First-principles data

| Compound | Case | Functional | Remark | Base-10 logarithm of the TiN(100)-to-Al2O3 uptake rate ratio at 250 °C | Base-10 logarithm of the TiN(100)-to-Al2O3 uptake rate ratio at 400 °C | Base-10 logarithm of the TiN(100)-to-Al2O3 uptake rate ratio at 550 °C |
|---|---|---|---|---|---|---|
| bare (100) face of TiN vs. amorphous Al2O3 with 7.2 OH per nm² | initial uptake of MoO2Br2 with no inhibitor, precursor pressure at the surface 10 Pa | transition-state theory on rev-vdW-DF2//r2SCAN+rVV10 (no better than guessing on published processes) | this method missed its lab check on sticking probabilities; first steps on ideal surfaces, not a film's selectivity; one patch of a glass that a learned potential made; the slab has a lower form; this approach missed its lab check on selectivity; uptake on TiN(100) may be too high | 0.0 | 0.1 | 0.5 |